WTaSe4 [#12], two-dimensional (2D) nanosheet, number of layers: 2 / PBE+D3(BJ) / average distance from each atom to its closest neighbor 2.553 Å / vertical distance between the top and bottom atoms 9.752 Å / average spacing between adjacent layers 6.324 Å
(001) α-ZnP2 surface, thickness t = 18.4 Å / GGA-PBEsol / average distance from each atom to its closest neighbor 2.223 Å / film thickness (nucleus to nucleus) 16.58 Å / smallest interatomic separation 2.171 Å
(110) NaI surface [#225], thickness t = 4.5 Å / GGA-PBEsol / average distance from each atom to its closest neighbor 3.016 Å / film thickness (nucleus to nucleus) 2.549 Å / smallest interatomic separation 3.016 Å
In3Al2P2As3 [Cm], (010) surface, 4.1 Å film / r²SCAN / average distance from each atom to its closest neighbor 2.399 Å / film thickness (nucleus to nucleus) 2.780 Å / smallest interatomic separation 2.321 Å
wurtzite AlP [P63mc], (10-10) surface, 13.4 Å film / GGA-PBEsol / average distance from each atom to its closest neighbor 2.333 Å / film thickness (nucleus to nucleus) 11.56 Å / smallest interatomic separation 2.254 Å
α-SnS [Pnma], sheet, 2 layers / rev-vdW-DF2 / average distance from each atom to its closest neighbor 2.614 Å / vertical distance between the top and bottom atoms 8.553 Å / average spacing between adjacent layers 5.649 Å
(010) C54-TiSi2 surface, thickness t = 4.1 Å / GGA-PBE / average distance from each atom to its closest neighbor 2.486 Å / film thickness (nucleus to nucleus) 3.093 Å / smallest interatomic separation 2.458 Å
(010) ordered In0.5Al0.5N surface [#33], thickness t = 10.0 Å / GGA-PBEsol / average distance from each atom to its closest neighbor 1.918 Å / film thickness (nucleus to nucleus) 8.586 Å / smallest interatomic separation 1.791 Å
(100) FeB-type HfSi surface [#62], thickness t = 3.4 Å / GGA-PBEsol / average distance from each atom to its closest neighbor 2.531 Å / film thickness (nucleus to nucleus) 1.929 Å / smallest interatomic separation 2.465 Å
(010) GeSiN2O surface [#9], thickness t = 11.3 Å / GGA-PBEsol / average distance from each atom to its closest neighbor 1.689 Å / film thickness (nucleus to nucleus) 9.982 Å / smallest interatomic separation 1.619 Å
(100) alpha-cristobalite SiO2 surface [#96], thickness t = 12.6 Å / GGA-PBEsol / average distance from each atom to its closest neighbor 1.589 Å / film thickness (nucleus to nucleus) 11.20 Å / smallest interatomic separation 1.529 Å
(100) AgCsF3 surface [#140], thickness t = 6.3 Å / r²SCAN / average distance from each atom to its closest neighbor 2.226 Å / film thickness (nucleus to nucleus) 5.680 Å / smallest interatomic separation 2.002 Å